{"compound": "Al4P3As", "space_group": "#160", "method": "r2SCAN+D3(BJ)", "hole mass (harmonic mean over directions) [m_e]": 0.363}